formula, system, theory, remark, "W 4f7/2 binding energy (referenced to the Fermi level, calibrated to one measured line) [eV]", W 4f7/2 CLS relative to the substrate component [eV]
adsorbate-free W (110) facet, "surface W atom (bonded to H and 10 W, and to Si of the adsorbate; level with the adsorbate-free surface's top heavy atom; one of 4 alike) beside intact adsorbed Si2H6, adsorbed at an areal density of 0.88/nm²", RPBE ΔSCF on r2SCAN+rVV10 geometries, "its lab check passed, but had no case like this; partly dissociated, with a bond stretched by over 18%; at best metastable, as a reacted form is lower", 31.08, -0.31